First-principles data

r2SCAN+rVV10 run on NbAg3Po4 [P-43m] finished: D_calc = 7.77 g/cm^3, cohesive energy Ec = 3.28 eV atom⁻¹
LDA run on Zr7W2Ge2C8 [P6_3/mmc] finished: D_calc = 8.42 g/cm^3, E_hull (compound itself excluded from the hull) = 71 meV/atom, D(EF) = 0.21 per eV per atom
r2SCAN+rVV10 run on NaLiMgSn2Se4 [R3m] finished: D_calc = 4.54 g/cm^3, E_hull (compound itself excluded from the hull) = 45 meV/atom, cohesive energy Ec = 3.43 eV atom⁻¹
r2SCAN+rVV10 run on BaAu2Te2 [Fmmm] finished: D_calc = 8.46 g/cm^3, E_hull (compound itself excluded from the hull) = 112 meV/atom, cohesive energy Ec = 3.70 eV atom⁻¹
HSE06 run on Ga23Ge2As12P11 [P3m1], spin-restricted finished: D_calc = 4.74 g/cm^3
r2SCAN+rVV10 run on ordered GaSb0.25As0.25P0.5 [I-4] finished: D_calc = 4.95 g/cm^3, E_hull (compound itself excluded from the hull) = 32 meV/atom, cohesive energy Ec = 3.52 eV atom⁻¹
r2SCAN run on LiLaNi [Pnma] finished: D_calc = 5.52 g/cm^3, cohesive energy Ec = 3.50 eV atom⁻¹, D(EF) = 0.61 per eV per atom
r2SCAN+rVV10 run on SmTe2I [Cmcm] finished: D_calc = 6.08 g/cm^3, E_hull (compound itself excluded from the hull) = 190 meV/atom